Calculations on the initial uptake of AlCl3 after the inhibitor aniline (100 Pa; a full layer wherever it stays) on clean (110) surface of tungsten in comparison with amorphous SiO2 bearing 4.1 OH per square nanometer (precursor pressure at the surface 10 Pa) with transition-state theory on rev-vdW-DF2//r2SCAN+rVV10 (no better than guessing on published processes) (remark: this method missed its lab check on sticking probabilities; first steps on ideal surfaces, not a film's selectivity; one patch of a glass that a learned potential made; the reference surface relaxed to a lower form; the slab has a lower form; this approach missed its lab check on selectivity; uptake on SiO2 may be too high; uptake on W(110) may be too high) yield a base-10 logarithm of the uptake rate on W(110) relative to SiO2 at 150 °C of 0.0, a base-10 logarithm of the uptake rate on W(110) relative to SiO2 at 250 °C of 0.0 and a base-10 logarithm of the uptake rate on W(110) relative to SiO2 at 350 °C of 0.0.